{"formula": "surface reaction CH2C(C)CC(CH)CH2_ads → CH2C(C)CC(CH)CH_ads + H_ads on single-crystal Ru(10-15)", "xc": "harmonic transition-state theory on optB88-vdW//rev-vdW-DF2", "remark": "the same calculation in rev-vdW-DF2 missed its lab check on barriers", "log₁₀ of the forward rate constant kf (s⁻¹) at 200 °C": 2.6, "log₁₀ of the forward rate constant kf (s⁻¹) at 300 °C": 4.5, "log₁₀ of the forward rate constant kf (s⁻¹) at 400 °C": 5.8, "log10 of the backward rate constant in site⁻¹ s⁻¹ at 300 °C and unit coverages": 7.5}
{"formula": "the reaction CH3C(CH2)CH2* + O* → tmm* + OH* on Mo(111)", "case": "tmm: trimethylenemethane", "xc": "harmonic transition-state theory on r2SCAN+rVV10//rev-vdW-DF2", "remark": "the same calculation in rev-vdW-DF2 missed its lab check on barriers", "log10(kf/s⁻¹) at 200 °C, per site at unit coverages": 5.4, "log10(kf/s⁻¹) at 300 °C, per site at unit coverages": 6.6, "log10(kf/s⁻¹) at 400 °C, per site at unit coverages": 7.5, "log10 of the backward rate constant in site⁻¹ s⁻¹ at 300 °C and unit coverages": 7.6}